Simulation summary

formula  case  theory  remark  result
Si_C near the 4H-SiC(1-100)/SiO2 interface  0.2 Å into the amorphous SiO2 from interface 2, at a site bonded to 1 O + 3 Si, Fermi level at the VBM of 4H-SiC, against Si and graphite  HISS  one site in one model; its depth differs with its charge; not checked against measurements  formation energy (charge +1) -0.64 eV
corundum (Al2O3)  tellurium dopant on an oxygen site (Te(O)), M_tot = 1 μ_B at q = +5, M_tot = 0 μ_B at q = +4, metastable state at q = +4  DD-r2SCAN  it has rearranged away from the named sites; an unsure charge correction; such values missed their lab check  vertical emission energy if radiative (electron capture at charge +5) 5.87 eV; vertical photoionization energy (electron release from charge +4) 8.61 eV; vertical emission energy if radiative (hole capture at charge +4) 1.54 eV; vertical photoionization energy (hole release from charge +5) 4.28 eV